DFT results

crystal & symmetry & functional & result \\
\hline
NaTlO2 & R-3m & DFT (r2SCAN) & electron density-of-states effective mass 0.26 m₀; hole density-of-states effective mass 5.51 m₀; averaged hole mass from the r2SCAN meta-GGA 2.82 m₀; smallest vertical gap to the next band up among states near the conduction band edge 4.70 eV; m*$_{e}$ along the lightest axis 0.26 m₀; electron effective mass in the heaviest direction 0.29 m₀ \\
Li$_{2}$CdSiO$_{4}$ & Pmn2$_{1}$ & a calculation of effective masses (r2SCAN on HSE06's structure, without spin-orbit coupling) & electron density-of-states effective mass 0.44 m₀; hole density-of-states effective mass 7.09 m₀; direction-averaged hole mass 2.77 m₀; smallest vertical gap to the next band up among states near the conduction band edge 2.24 eV; m*$_{e}$ along the lightest axis 0.38 m₀; electron effective mass in the heaviest direction 0.51 m₀ \\
Ge$_{2}$SiS$_{6}$ & Ibam & DFT (r2SCAN) & electron density-of-states effective mass 1.73 m₀; hole density-of-states effective mass 1.95 m₀; smallest vertical gap to the next band up among states near the conduction band edge 0.13 eV; m*$_{e}$ along the lightest axis 0.46 m₀; electron effective mass in the heaviest direction 3.60 m₀; splitting between the spin-up and spin-down conduction band minima 0.00 eV \\
strontium selenite & P2$_{1}$/m & DFT (r2SCAN) & electron density-of-states effective mass 2.98 m₀; hole density-of-states effective mass 4.19 m₀; smallest vertical gap to the next band up among states near the conduction band edge 0.52 eV; m*$_{e}$ along the lightest axis 1.16 m₀; electron effective mass in the heaviest direction 4.21 m₀; splitting between the spin-up and spin-down conduction band minima 0.00 eV \\
Al$_{4}$GeC$_{4}$ & P6$_{3}$mc & r2SCAN, without spin-orbit coupling, at 300 K & electron density-of-states effective mass 0.69 m₀; hole density-of-states effective mass 4.13 m₀ \\
zinc aluminate spinel & - & r2SCAN+rVV10 & electron density-of-states effective mass 0.37 m₀; hole density-of-states effective mass 7.79 m₀; smallest vertical gap to the next band up among states near the conduction band edge 3.32 eV; m*$_{e}$ along the lightest axis 0.38 m₀; electron effective mass in the heaviest direction 0.38 m₀; splitting between the spin-up and spin-down conduction band minima 0.00 eV \\
ZnTiNb2O8 & P2 & r2SCAN+rVV10 & electron density-of-states effective mass 8.06 m₀; hole density-of-states effective mass 5.40 m₀; smallest vertical gap to the next band up among states near the conduction band edge 0.10 eV; m*$_{e}$ along the lightest axis 1.41 m₀; electron effective mass in the heaviest direction 28.64 m₀; splitting between the spin-up and spin-down conduction band minima 0.00 eV \\
BiCd2O2(AsO4) & Cmc21 & r2SCAN+rVV10 & electron density-of-states effective mass 0.79 m₀; hole density-of-states effective mass 11.16 m₀; smallest vertical gap to the next band up among states near the conduction band edge 1.51 eV; m*$_{e}$ along the lightest axis 0.50 m₀; electron effective mass in the heaviest direction 1.22 m₀; splitting between the spin-up and spin-down conduction band minima 0.00 eV \\
Cu$_{3}$SnP$_{7}$ & P2$_{1}$/m & r2SCAN, without spin-orbit coupling, at 300 K & electron density-of-states effective mass 0.45 m₀; hole density-of-states effective mass 1.01 m₀ \\
Au$_{2}$GeO$_{3}$ & P2$_{1}$2$_{1}$2$_{1}$ & DFT (r2SCAN) & electron density-of-states effective mass 1.43 m₀; hole density-of-states effective mass 4.13 m₀; smallest vertical gap to the next band up among states near the conduction band edge 0.00 eV; m*$_{e}$ along the lightest axis 0.48 m₀; electron effective mass in the heaviest direction 5.14 m₀; splitting between the spin-up and spin-down conduction band minima 0.00 eV \\
Sc4O4Se3 & Amm2 & r2SCAN+rVV10 & electron density-of-states effective mass 1.24 m₀; hole density-of-states effective mass 0.66 m₀; smallest vertical gap to the next band up among states near the conduction band edge 0.87 eV; m*$_{e}$ along the lightest axis 0.07 m₀; electron effective mass in the heaviest direction 11.78 m₀; splitting between the spin-up and spin-down conduction band minima 0.00 eV \\
KBaBiWO6 & F-43m & r2SCAN+rVV10 & electron density-of-states effective mass 2.50 m₀; hole density-of-states effective mass 0.84 m₀; smallest vertical gap to the next band up among states near the conduction band edge 0.29 eV; m*$_{e}$ along the lightest axis 1.08 m₀; electron effective mass in the heaviest direction 1.08 m₀; splitting between the spin-up and spin-down conduction band minima 0.00 eV \\
ZnMnO3 & R-3 & r2SCAN+rVV10 & electron density-of-states effective mass 4.97 m₀; hole density-of-states effective mass 4.87 m₀; smallest vertical gap to the next band up among states near the conduction band edge 0.17 eV; m*$_{e}$ along the lightest axis 1.86 m₀; electron effective mass in the heaviest direction 2.72 m₀; splitting between the spin-up and spin-down conduction band minima 0.08 eV \\
Ba3SrO4 & Pm-3m & a calculation of effective masses (r2SCAN on HSE06's structure, without spin-orbit coupling) & electron density-of-states effective mass 1.19 m₀; hole density-of-states effective mass 3.95 m₀; direction-averaged hole mass 1.04 m₀; smallest vertical gap to the next band up among states near the conduction band edge 0.00 eV; m*$_{e}$ along the lightest axis 0.51 m₀; electron effective mass in the heaviest direction 0.51 m₀ \\
CuPN2 & I-42d & a calculation of effective masses (r2SCAN on HSE06's structure, without spin-orbit coupling) & electron density-of-states effective mass 0.42 m₀; hole density-of-states effective mass 8.61 m₀; direction-averaged hole mass 4.01 m₀; smallest vertical gap to the next band up among states near the conduction band edge 0.23 eV; m*$_{e}$ along the lightest axis 0.37 m₀; electron effective mass in the heaviest direction 0.55 m₀ \\
GaGeO$_{3}$ & P$\bar{3}$1m & r2SCAN, without spin-orbit coupling, at 300 K & electron density-of-states effective mass 0.30 m₀; hole density-of-states effective mass 1.89 m₀ \\
zinc silicate phase III & - & r2SCAN+rVV10 & electron density-of-states effective mass 0.37 m₀; hole density-of-states effective mass 2.17 m₀; smallest vertical gap to the next band up among states near the conduction band edge 1.71 eV; m*$_{e}$ along the lightest axis 0.36 m₀; electron effective mass in the heaviest direction 0.40 m₀; splitting between the spin-up and spin-down conduction band minima 0.00 eV \\
pyrite-type cadmium peroxide & - & r2SCAN, without spin-orbit coupling, at 300 K & electron density-of-states effective mass 9.37 m₀; hole density-of-states effective mass 2.60 m₀ \\
ScInS3 & I41/amd & r2SCAN+rVV10, without spin-orbit coupling, at 300 K & electron density-of-states effective mass 0.99 m₀; hole density-of-states effective mass 5.65 m₀ \\
AgBiO$_{2}$ & P2$_{1}$/m & DFT (r2SCAN) & electron density-of-states effective mass 0.50 m₀; hole density-of-states effective mass 2.97 m₀; averaged hole mass from the r2SCAN meta-GGA 1.47 m₀; smallest vertical gap to the next band up among states near the conduction band edge 1.43 eV; m*$_{e}$ along the lightest axis 0.40 m₀; electron effective mass in the heaviest direction 0.62 m₀ \\
Sr2CaZr3O9 & P4/mmm & r2SCAN+rVV10 & electron density-of-states effective mass 1.36 m₀; hole density-of-states effective mass 5.41 m₀; smallest vertical gap to the next band up among states near the conduction band edge 0.00 eV; m*$_{e}$ along the lightest axis 0.55 m₀; electron effective mass in the heaviest direction 0.59 m₀; splitting between the spin-up and spin-down conduction band minima 0.00 eV \\
Ca3PbSe4 & Pmmm & DFT (r2SCAN) & electron density-of-states effective mass 1.03 m₀; hole density-of-states effective mass 0.51 m₀; smallest vertical gap to the next band up among states near the conduction band edge 0.08 eV; m*$_{e}$ along the lightest axis 0.08 m₀; electron effective mass in the heaviest direction 2.00 m₀; splitting between the spin-up and spin-down conduction band minima 0.00 eV \\
terbium oxyhydroxide & P2$_{1}$/m & DFT (r2SCAN) & electron density-of-states effective mass 0.47 m₀; hole density-of-states effective mass 2.27 m₀; smallest vertical gap to the next band up among states near the conduction band edge 0.49 eV; m*$_{e}$ along the lightest axis 0.39 m₀; electron effective mass in the heaviest direction 0.57 m₀; splitting between the spin-up and spin-down conduction band minima 0.00 eV \\
In3AlO6 & R-3 & r2SCAN+rVV10 & electron density-of-states effective mass 0.25 m₀; hole density-of-states effective mass 11.55 m₀; smallest vertical gap to the next band up among states near the conduction band edge 3.65 eV; m*$_{e}$ along the lightest axis 0.25 m₀; electron effective mass in the heaviest direction 0.26 m₀; splitting between the spin-up and spin-down conduction band minima 0.00 eV \\